[transition-state theory on RPBE//r²SCAN+rVV10] otherwise H-covered diamond(001)-2×1, reaction B(CH3)3(g) → B(CH3)2* + CH3* (dissociative adsorption) at the two atoms of one dimer (bare C and bare C), periodic surface cell, 1.01 nm² (remark: r2SCAN+rVV10 missed its lab check on barriers): log10 of the rate of crossing the barrier in s⁻¹ (from the gas at 1 Torr, per free site, 700 °C) = -9.1, log10 of the rate of crossing the barrier in s⁻¹ (from the gas at 1 Torr, per free site, 900 °C) = -7.7, log10 of the rate of crossing the barrier in s⁻¹ (from the gas at 1 Torr, per free site, 1100 °C) = -6.6
[transition-state theory on r²SCAN+rVV10] H-terminated Si(110) (one H per surface Si atom), etch step (*Si)(*SiH)2Si• + CF4(g) → (*Si)(*SiH)2SiF + CF3(g) (the dangling bond taking F from CF4), supercell cross-section 1.25 nm² (remark: this method missed its lab check on barriers; semilocal DFT tends to lower or remove radicals' barriers): log10 of the rate of crossing the barrier in s⁻¹ (from the gas at 1 Torr, per free site, 25 °C) = -15.9, log10 of the rate of crossing the barrier in s⁻¹ (from the gas at 1 Torr, per free site, 250 °C) = -7.6, log10 of the rate of crossing the barrier in s⁻¹ (from the gas at 1 Torr, per free site, 600 °C) = -2.9, log10 of the rate constant of crossing the barrier in s⁻¹ (from the adsorbed state, 25 °C) = -7.8, log10 of the rate constant of crossing the barrier in s⁻¹ (from the adsorbed state, 250 °C) = 1.1
[transition-state theory on HSE06-D3(BJ)//r²SCAN+rVV10] α-cristobalite SiO2(101) with 4.9 single silanols per nm², reaction O-Mo(NtBu)2(NMe2)* + H2O → O-Mo(NtBu)(NHtBu)(NMe2)(OH)* (addition across a double bond; following O-H* + Mo(NtBu)2(NMe2)2 → O-Mo(NtBu)2(NMe2)* + HNMe2; the grafted Mo is bonded to one O of the surface), 1.63 nm² cell (remark: not checked against measurements): log10 of the rate of crossing the barrier in s⁻¹ (from the gas at 1 Torr, per free site, 100 °C) = 1.8, log10 of the rate of crossing the barrier in s⁻¹ (from the gas at 1 Torr, per free site, 200 °C) = 1.8, log10 of the rate of crossing the barrier in s⁻¹ (from the gas at 1 Torr, per free site, 300 °C) = 1.8, log10 of the rate of crossing the barrier in s⁻¹ (from the gas at 1 Torr, per free site, 400 °C) = 1.8, log10 of the rate constant of crossing the barrier in s⁻¹ (from the adsorbed state, 100 °C) = 4.1, log10 of the rate constant of crossing the barrier in s⁻¹ (from the adsorbed state, 200 °C) = 5.9
[transition-state theory on rev-vdW-DF2//r²SCAN+rVV10] Si0.5Ge0.5(100)-(2×1), with one H on each dimer atom, reaction Si-H* + SiCl4 → Si-SiCl3* + HCl (ligand exchange on a hydrogen-ended surface), 1.22 nm² cell (remark: not checked against measurements; one random arrangement of the alloy): log10 of the rate of crossing the barrier in s⁻¹ (from the gas at 1 Torr, per free site, 100 °C) = -18.4, log10 of the rate of crossing the barrier in s⁻¹ (from the gas at 1 Torr, per free site, 200 °C) = -14.0, log10 of the rate of crossing the barrier in s⁻¹ (from the gas at 1 Torr, per free site, 300 °C) = -11.1, log10 of the rate of crossing the barrier in s⁻¹ (from the gas at 1 Torr, per free site, 400 °C) = -9.1, log10 of the rate constant of crossing the barrier in s⁻¹ (from the adsorbed state, 100 °C) = -10.7, log10 of the rate constant of crossing the barrier in s⁻¹ (from the adsorbed state, 200 °C) = -5.7
[transition-state theory on RPBE//r²SCAN+rVV10] clean InN(0001)-(2×2) with In adatoms, reaction N2H4(g) → N2H3* + H* (dissociative adsorption; N2H3 goes to the In rest atom and H to the In adatom) at an adatom and the nearest rest atom (bare In and bare In), periodic surface cell, 1.30 nm² (remark: r2SCAN+rVV10 missed its lab check on barriers; its electronic state is in doubt): log10 of the rate of crossing the barrier in s⁻¹ (from the gas at 1 Torr, per free site, 400 °C) = -1.6, log10 of the rate of crossing the barrier in s⁻¹ (from the gas at 1 Torr, per free site, 550 °C) = -1.0, log10 of the rate of crossing the barrier in s⁻¹ (from the gas at 1 Torr, per free site, 700 °C) = -0.6
[transition-state theory on RPBE//r²SCAN+rVV10] (2×1) phase of H-covered Ge(001), reaction Si2H6(g) + H* → Si2H5* + H2(g) (exchange with a surface group; the molecule's Si atom gives one of its own H atoms to the leaving group, and takes the surface's) at a surface Sn atom next to Ge, periodic surface cell, 2.56 nm² (remark: not checked against measurements): log10 of the rate of crossing the barrier in s⁻¹ (from the gas at 1 Torr, per free site, 300 °C) = -16.6, log10 of the rate of crossing the barrier in s⁻¹ (from the gas at 1 Torr, per free site, 400 °C) = -13.5, log10 of the rate of crossing the barrier in s⁻¹ (from the gas at 1 Torr, per free site, 500 °C) = -11.3
[transition-state theory on HSE06-D3(BJ)//r²SCAN+rVV10] H-terminated Ge(110) (one H per surface Ge atom), etch step (*Ge)(*GeH)2Ge(NH2) + H2O(g) → (*Ge)(*GeH)Ge(NH2)(OH) + *GeH2 (H2O breaking the Ge-Ge chain bond), supercell cross-section 1.36 nm² (remark: r2SCAN+rVV10 missed its lab check on barriers): log10 of the rate of crossing the barrier in s⁻¹ (from the gas at 1 Torr, per free site, 25 °C) = -31.7, log10 of the rate of crossing the barrier in s⁻¹ (from the gas at 1 Torr, per free site, 250 °C) = -17.5, log10 of the rate of crossing the barrier in s⁻¹ (from the gas at 1 Torr, per free site, 600 °C) = -9.7, log10 of the rate constant of crossing the barrier in s⁻¹ (from the adsorbed state, 25 °C) = -27.3, log10 of the rate constant of crossing the barrier in s⁻¹ (from the adsorbed state, 250 °C) = -11.0, log10 of the rate constant of crossing the barrier in s⁻¹ (from the adsorbed state, 600 °C) = -2.4
[transition-state theory on rev-vdW-DF2//r²SCAN+rVV10] clean α-Al2O3(0001), etch step Cl2(g) → Cl (on 1 Al) + Cl (on 1 O), with the surface's O-Al formed (Cl2 breaking its Cl-Cl bond), 1.37 nm^2 surface supercell (remark: not checked against measurements): log10 of the rate of crossing the barrier in s⁻¹ (from the gas at 1 Torr, per free site, 250 °C) = 4.0, log10 of the rate of crossing the barrier in s⁻¹ (from the gas at 1 Torr, per free site, 600 °C) = 3.4, log10 of the rate constant of crossing the barrier in s⁻¹ (from the adsorbed state, 25 °C) = 5.6, log10 of the rate constant of crossing the barrier in s⁻¹ (from the adsorbed state, 250 °C) = 8.5, log10 of the rate constant of crossing the barrier in s⁻¹ (from the adsorbed state, 600 °C) = 10.1
[transition-state theory on ωB97M-V//r²SCAN+rVV10] CuCl (110), ligand transfer Cl* + HBr → Br* + HCl, which hands Br to a top Cu atom (originally bonded to 3 Cl), 1.60 nm^2 surface supercell (remark: r2SCAN+rVV10 missed its lab check on barriers; a lower path may exist; the whole slab distorted, so it may not be the real surface): log10 of the rate of crossing the barrier in s⁻¹ (from the gas at 1 Torr, per free site, 150 °C) = -0.6, log10 of the rate of crossing the barrier in s⁻¹ (from the gas at 1 Torr, per free site, 250 °C) = -0.1, log10 of the rate of crossing the barrier in s⁻¹ (from the gas at 1 Torr, per free site, 350 °C) = 0.3, log10 of the rate constant of crossing the barrier in s⁻¹ (from the adsorbed state, 150 °C) = 6.4, log10 of the rate constant of crossing the barrier in s⁻¹ (from the adsorbed state, 250 °C) = 7.4, log10 of the rate constant of crossing the barrier in s⁻¹ (from the adsorbed state, 350 °C) = 8.1
[transition-state theory on rev-vdW-DF2//r²SCAN+rVV10] bare beta-Si3N4(0001), etch step CF4(g) → CF2 (on 1 N) + 2 F (each on 1 Si), with the surface's Si-N formed (CF4 breaking its C-F bond), 1.50 nm^2 surface supercell (remark: not checked against measurements; the surface is metastable, as it has a lower form): log10 of the rate of crossing the barrier in s⁻¹ (from the gas at 1 Torr, per free site, 25 °C) = -0.5, log10 of the rate of crossing the barrier in s⁻¹ (from the gas at 1 Torr, per free site, 250 °C) = 0.9, log10 of the rate of crossing the barrier in s⁻¹ (from the gas at 1 Torr, per free site, 600 °C) = 1.9, log10 of the rate constant of crossing the barrier in s⁻¹ (from the adsorbed state, 25 °C) = 7.4, log10 of the rate constant of crossing the barrier in s⁻¹ (from the adsorbed state, 250 °C) = 10.0
[transition-state theory on r²SCAN+rVV10] AlN(10-10), with one NH2 on each top Al and one H on each top N, reaction N-AlH2(NMe3)* + NH3 → N-AlH(NH2)(NMe3)* + H2 (co-reactant's ligand exchange; following N-H* + AlH3(NMe3) → N-AlH2(NMe3)* + H2; the grafted Al is bonded to one N and two NH2 of the surface), 0.93 nm² cell (remark: this method missed its lab check on barriers): log10 of the rate of crossing the barrier in s⁻¹ (from the gas at 1 Torr, per free site, 100 °C) = -2.2, log10 of the rate of crossing the barrier in s⁻¹ (from the gas at 1 Torr, per free site, 200 °C) = -1.3, log10 of the rate of crossing the barrier in s⁻¹ (from the gas at 1 Torr, per free site, 300 °C) = -0.8, log10 of the rate of crossing the barrier in s⁻¹ (from the gas at 1 Torr, per free site, 400 °C) = -0.3, log10 of the rate constant of crossing the barrier in s⁻¹ (from the adsorbed state, 100 °C) = 2.4, log10 of the rate constant of crossing the barrier in s⁻¹ (from the adsorbed state, 200 °C) = 4.4
[transition-state theory on rev-vdW-DF2//r²SCAN+rVV10] otherwise uncovered (11-20) surface of GaN, reaction H2O(g) + C2H5* → OH* + C2H6(g) (exchange with a surface group; the molecule's H atom bonds to the surface group's C atom, and the rest of the molecule stays on the surface) at a surface Ga atom, co-adsorbed H on an adjacent N, slab supercell with 1.14 nm² surface area per side (remark: not checked against measurements): log10 of the rate of crossing the barrier in s⁻¹ (from the gas at 1 Torr, per free site, 700 °C) = 2.8, log10 of the rate of crossing the barrier in s⁻¹ (from the gas at 1 Torr, per free site, 900 °C) = 2.7, log10 of the rate of crossing the barrier in s⁻¹ (from the gas at 1 Torr, per free site, 1100 °C) = 2.7, log10 of the rate constant of crossing the barrier in s⁻¹ (from the adsorbed state, 700 °C) = 7.0, log10 of the rate constant of crossing the barrier in s⁻¹ (from the adsorbed state, 900 °C) = 8.0, log10 of the rate constant of crossing the barrier in s⁻¹ (from the adsorbed state, 1100 °C) = 8.8
[transition-state theory on RPBE//r²SCAN+rVV10] 4H-SiC(000-1), with one H on each top C atom, etch step (*Si)2CH2 + H(g) → (*Si)CH3 + *Si• (H• breaking the C-Si back bond, from the C side; once the site has reacted with 1 H2), 0.98 nm² cell (remark: r2SCAN+rVV10 missed its lab check on barriers; a lower path may exist; for an etchant aimed at that atom, though a free one may go elsewhere; on the hexagonally stacked one of this polytype's two terraces; semilocal DFT tends to lower or remove radicals' barriers): log10 of the rate of crossing the barrier in s⁻¹ (from the gas at 1 Torr, per free site, 25 °C) = -1.3, log10 of the rate of crossing the barrier in s⁻¹ (from the gas at 1 Torr, per free site, 250 °C) = 1.4, log10 of the rate of crossing the barrier in s⁻¹ (from the gas at 1 Torr, per free site, 600 °C) = 2.9
[transition-state theory on RPBE//r²SCAN+rVV10] hydroxylated anatase TiO2(001) with 4.7×10¹⁴ cm⁻² terminal OH groups, reaction O-Ti(OtBu)3* + H2O → O-Ti(OH)(OtBu)2* + tBuOH (co-reactant's ligand exchange; following O-H* + Ti(OtBu)4 → O-Ti(OtBu)3* + tBuOH; the grafted Ti is bonded to one O and one OH of the surface), periodic surface cell, 1.28 nm² (remark: r2SCAN+rVV10 missed its lab check on barriers; the products lie above the transition state): log10 of the rate of crossing the barrier in s⁻¹ (from the gas at 1 Torr, per free site, 100 °C) = -2.6, log10 of the rate of crossing the barrier in s⁻¹ (from the gas at 1 Torr, per free site, 200 °C) = -1.7, log10 of the rate of crossing the barrier in s⁻¹ (from the gas at 1 Torr, per free site, 300 °C) = -1.1, log10 of the rate of crossing the barrier in s⁻¹ (from the gas at 1 Torr, per free site, 400 °C) = -0.7, log10 of the rate constant of crossing the barrier in s⁻¹ (from the adsorbed state, 100 °C) = 3.2, log10 of the rate constant of crossing the barrier in s⁻¹ (from the adsorbed state, 200 °C) = 5.2
[transition-state theory on HSE06-D3(BJ)//r²SCAN+rVV10] clean AlAs(001)-c(4×4)β, reaction GaCl3(g) → GaCl2* + Cl* (dissociative adsorption) at the two atoms of one dimer (bare As and bare As), block-centre dimer, cell 1.28 nm² (remark: r2SCAN+rVV10 missed its lab check on barriers): log10 of the rate of crossing the barrier in s⁻¹ (from the gas at 1 Torr, per free site, 400 °C) = -2.2, log10 of the rate of crossing the barrier in s⁻¹ (from the gas at 1 Torr, per free site, 550 °C) = -1.4, log10 of the rate of crossing the barrier in s⁻¹ (from the gas at 1 Torr, per free site, 700 °C) = -0.8, log10 of the rate constant of crossing the barrier in s⁻¹ (from the adsorbed state, 400 °C) = 0.9, log10 of the rate constant of crossing the barrier in s⁻¹ (from the adsorbed state, 550 °C) = 3.1, log10 of the rate constant of crossing the barrier in s⁻¹ (from the adsorbed state, 700 °C) = 4.6
[transition-state theory on HSE06-D3(BJ)//r²SCAN+rVV10] LaCl3 (10-10), ligand transfer Cl* + Hhfac → hfac* + HCl, which hands hfac to a top La atom (originally bonded to 8 Cl), 1.96 nm^2 surface supercell (remark: r2SCAN+rVV10 missed its lab check on barriers; the products lie above the transition state): log10 of the rate of crossing the barrier in s⁻¹ (from the gas at 1 Torr, per free site, 150 °C) = 3.7, log10 of the rate of crossing the barrier in s⁻¹ (from the gas at 1 Torr, per free site, 250 °C) = 3.0, log10 of the rate of crossing the barrier in s⁻¹ (from the gas at 1 Torr, per free site, 350 °C) = 2.6, log10 of the rate constant of crossing the barrier in s⁻¹ (from the adsorbed state, 150 °C) = 6.8, log10 of the rate constant of crossing the barrier in s⁻¹ (from the adsorbed state, 250 °C) = 8.0, log10 of the rate constant of crossing the barrier in s⁻¹ (from the adsorbed state, 350 °C) = 8.8
[transition-state theory on HSE06-D3(BJ)//r²SCAN+rVV10] otherwise uncovered (110) surface of GaAs, reaction PH3(g) + Cl* → PH2* + HCl(g) (exchange with a surface group; the molecule's H atom bonds to the surface group's Cl atom, and the rest of the molecule stays on the surface) at a surface Ga atom, co-adsorbed H on an adjacent As, slab supercell with 1.35 nm² surface area per side (remark: not checked against measurements; a lower path may exist; the barrier may be largely the molecule's release from another site; the products lie above the transition state): log10 of the rate of crossing the barrier in s⁻¹ (from the gas at 1 Torr, per free site, 400 °C) = -1.9, log10 of the rate of crossing the barrier in s⁻¹ (from the gas at 1 Torr, per free site, 550 °C) = -1.1, log10 of the rate of crossing the barrier in s⁻¹ (from the gas at 1 Torr, per free site, 700 °C) = -0.5, log10 of the rate constant of crossing the barrier in s⁻¹ (from the adsorbed state, 400 °C) = 0.2, log10 of the rate constant of crossing the barrier in s⁻¹ (from the adsorbed state, 550 °C) = 2.5, log10 of the rate constant of crossing the barrier in s⁻¹ (from the adsorbed state, 700 °C) = 4.0
[transition-state theory on RPBE//r²SCAN+rVV10] hydroxylated monoclinic ZrO2(-111), with 4.5 bridging OH per nm², reaction O-Zr(C5H5)(NMe2)2* + O3 → O-Zr(C5H5)(NMe2)(NMeCH2-OOOH)* (oxidant's insertion; following O-H* + ZrCp(NMe2)3 → O-Zr(C5H5)(NMe2)2* + HNMe2; the grafted Zr is bonded to two O of the surface), 1.33 nm² cell (remark: not checked against measurements; a barrierless path may exist; a lower path may exist; a spin crossing wasn't calculated; one determinant describes ozone poorly; other bonds change too): log10 of the rate of crossing the barrier in s⁻¹ (from the gas at 1 Torr, per free site, 200 °C) = -4.0, log10 of the rate of crossing the barrier in s⁻¹ (from the gas at 1 Torr, per free site, 300 °C) = -3.0, log10 of the rate of crossing the barrier in s⁻¹ (from the gas at 1 Torr, per free site, 400 °C) = -2.3
[transition-state theory on rev-vdW-DF2//r²SCAN+rVV10] clean bixbyite Y2O3(111) surface, etch step *Y + *OH + HCl(g) → *Y-Cl + H2O(g) (HCl turning OH into H2O; once the site has reacted with 1 HCl), supercell cross-section 1.94 nm² (remark: not checked against measurements): log10 of the rate of crossing the barrier in s⁻¹ (from the gas at 1 Torr, per free site, 25 °C) = -0.8, log10 of the rate of crossing the barrier in s⁻¹ (from the gas at 1 Torr, per free site, 250 °C) = 0.8, log10 of the rate of crossing the barrier in s⁻¹ (from the gas at 1 Torr, per free site, 600 °C) = 1.7, log10 of the rate constant of crossing the barrier in s⁻¹ (from the adsorbed state, 25 °C) = 3.8, log10 of the rate constant of crossing the barrier in s⁻¹ (from the adsorbed state, 250 °C) = 7.4, log10 of the rate constant of crossing the barrier in s⁻¹ (from the adsorbed state, 600 °C) = 9.2
[transition-state theory on HSE06-D3(BJ)//r²SCAN+rVV10] strained Ge0.875Sn0.125(001)-(2×1):H, lattice-matched in plane to Ge (−1.9%), with the reaction site excluded from the H coverage, reaction Si2H6(g) → SiH3* + SiH3* (dissociative adsorption) at the two atoms of one dimer (bare Ge and bare Ge), periodic surface cell, 2.56 nm² (remark: r2SCAN+rVV10 missed its lab check on barriers; one random arrangement of the alloy): log10 of the rate of crossing the barrier in s⁻¹ (from the gas at 1 Torr, per free site, 300 °C) = 3.2, log10 of the rate of crossing the barrier in s⁻¹ (from the gas at 1 Torr, per free site, 400 °C) = 2.9, log10 of the rate of crossing the barrier in s⁻¹ (from the gas at 1 Torr, per free site, 500 °C) = 2.8, log10 of the rate constant of crossing the barrier in s⁻¹ (from the adsorbed state, 300 °C) = 8.6, log10 of the rate constant of crossing the barrier in s⁻¹ (from the adsorbed state, 400 °C) = 9.0, log10 of the rate constant of crossing the barrier in s⁻¹ (from the adsorbed state, 500 °C) = 9.3
[transition-state theory on rev-vdW-DF2//r²SCAN+rVV10] clean m-HfO2(-111), reaction SiH4 → SiH3* + H* (dissociative adsorption), slab area 1.31 nm² per cell (remark: r2SCAN+rVV10 missed its lab check on barriers; a higher saddle may lie on the way): log10 of the rate of crossing the barrier in s⁻¹ (from the gas at 1 Torr, per free site, 300 °C) = 4.6, log10 of the rate of crossing the barrier in s⁻¹ (from the gas at 1 Torr, per free site, 400 °C) = 4.2, log10 of the rate constant of crossing the barrier in s⁻¹ (from the adsorbed state, 100 °C) = 11.3, log10 of the rate constant of crossing the barrier in s⁻¹ (from the adsorbed state, 200 °C) = 11.7, log10 of the rate constant of crossing the barrier in s⁻¹ (from the adsorbed state, 300 °C) = 12.0
[transition-state theory on rev-vdW-DF2//r²SCAN+rVV10] AlF3/α-AlF3(01-12) with one AlF3 unit added, ligand transfer F* + GeCl4 → Cl* + GeFCl3, which hands Cl to the added Al atom (originally bonded to 5 F), 1.92 nm^2 surface supercell (remark: r2SCAN+rVV10 missed its lab check on barriers; a higher saddle may lie on the way; a lower path may exist; the barrier may be largely the molecule's release from another site; the products lie above the transition state): log10 of the rate of crossing the barrier in s⁻¹ (from the gas at 1 Torr, per free site, 150 °C) = -6.8, log10 of the rate of crossing the barrier in s⁻¹ (from the gas at 1 Torr, per free site, 250 °C) = -5.1, log10 of the rate of crossing the barrier in s⁻¹ (from the gas at 1 Torr, per free site, 350 °C) = -3.9, log10 of the rate constant of crossing the barrier in s⁻¹ (from the adsorbed state, 150 °C) = -0.8, log10 of the rate constant of crossing the barrier in s⁻¹ (from the adsorbed state, 250 °C) = 1.9, log10 of the rate constant of crossing the barrier in s⁻¹ (from the adsorbed state, 350 °C) = 3.8